DFT results

Crystal & Symmetry & Theory & Mean Sb-site bond distance (CN = 5) [angstrom] \\
\hline
monoclinic Ca1 O6 Sb2 & C2/m & DFT (PBEsol) & 1.989 \\